{"compound": "Al₃In₃P₂As₄", "space_group": "P3m1", "system": "Ge(P) defect (next to 4 Al), 1 of 6 replaced", "method": "r2SCAN meta-GGA", "unit-cell edge length a [Å]": 4.121, "length of lattice vector c [Å]": 20.30, "average distance from the dopant site to its 4 nearest neighbors [Å]": 2.493, "ΔV/V (per-atom volumes) [%]": 0.731}
{"compound": "GaMg₂", "space_group": "P6̄2c", "system": "Sn(Mg) defect (13-fold site), with 8.33% tin", "method": "GGA-PBEsol", "unit-cell edge length a [Å]": 7.807, "length of lattice vector c [Å]": 6.842, "average distance from the dopant site to its 13 nearest neighbors [Å]": 3.153, "ΔV/V (per-atom volumes) [%]": 1.433}
{"compound": "cubic TiSrO₃", "space_group": "Pm3̄m", "method": "HSE06 hybrid DFT", "unit-cell edge length a [Å]": 3.898, "density ρ [g/cm3]": 5.145, "mean nearest-neighbour (NN) spacing [Å]": 2.110, "mean separation ⟨d⟩ between titanium and its 6 closest neighbors [Å]": 1.949, "measured": "a = 3.905 Å (cubic perovskite, bulk), density = 5.13 g/cm³ (isometric, single crystal)"}
{"compound": "Au₄Ta", "space_group": "C2/m", "system": "In(Au) defect (site 2 of 2), 1 of 24 replaced", "method": "r2SCAN meta-GGA", "unit-cell edge length a [Å]": 8.908, "b-axis length [Å]": 4.284, "length of lattice vector c [Å]": 6.246, "average distance from the dopant site to its 12 nearest neighbors [Å]": 2.941, "ΔV/V (per-atom volumes) [%]": 0.931}
{"compound": "Li2SrAg2P2", "space_group": "R-3m", "system": "S substituting for P, 1 in 8", "method": "r2SCAN meta-GGA", "unit-cell edge length a [Å]": 4.356, "length of lattice vector c [Å]": 23.59, "average distance from the dopant site to its 10 nearest neighbors [Å]": 2.903, "ΔV/V (per-atom volumes) [%]": -0.310}
{"compound": "CdSnO3", "space_group": "P21/m", "method": "HSE06 hybrid DFT", "unit-cell edge length a [Å]": 5.821, "b-axis length [Å]": 3.255, "length of lattice vector c [Å]": 8.327, "density ρ [g/cm3]": 6.186, "mean nearest-neighbour (NN) spacing [Å]": 2.052, "cell angle beta (conventional cell) [°]": 108.3, "measured": "CdSnO3 (perovskite type, Pnma): density = 7.615 g/cm³ (X-ray cell volume)"}
{"compound": "SnGe", "space_group": "P-6m2", "system": "Si substituting for Ge (site 3 of 3), 4.17% Si", "method": "r2SCAN meta-GGA", "unit-cell edge length a [Å]": 4.320, "length of lattice vector c [Å]": 21.37, "average distance from the dopant site to its 4 nearest neighbors [Å]": 2.624, "ΔV/V (per-atom volumes) [%]": -0.230}
{"compound": "Hf₂PS₂", "space_group": "C2/m", "method": "r2SCAN+D3(BJ)", "unit-cell edge length a [Å]": 6.279, "b-axis length [Å]": 3.626, "length of lattice vector c [Å]": 9.116, "density ρ [g/cm3]": 7.433, "mean nearest-neighbour (NN) spacing [Å]": 2.545, "mean separation ⟨d⟩ between sulfur and its 3 closest neighbors [Å]": 2.531}
{"compound": "Cu₂AgPt", "space_group": "R3̄m", "method": "r2SCAN meta-GGA", "unit-cell edge length a [Å]": 2.736, "length of lattice vector c [Å]": 51.96, "density ρ [g/cm3]": 12.72, "mean nearest-neighbour (NN) spacing [Å]": 2.669, "shortest nearest-neighbor distance [Å]": 2.640}
{"compound": "TlRuTeO₆", "space_group": "P312", "method": "GGA-PBEsol", "unit-cell edge length a [Å]": 5.256, "length of lattice vector c [Å]": 5.090}
{"compound": "Zn₂PbCs₂S₄", "space_group": "C2/m", "system": "Te(S) defect (3-fold site), 1 of 12 replaced", "method": "r2SCAN meta-GGA", "unit-cell edge length a [Å]": 16.18, "b-axis length [Å]": 4.131, "length of lattice vector c [Å]": 8.236, "average distance from the dopant site to its 3 nearest neighbors [Å]": 2.744, "ΔV/V (per-atom volumes) [%]": 3.034}
{"compound": "SrPdTe", "space_group": "P63/mmc", "method": "r2SCAN meta-GGA", "unit-cell edge length a [Å]": 4.648, "length of lattice vector c [Å]": 8.526}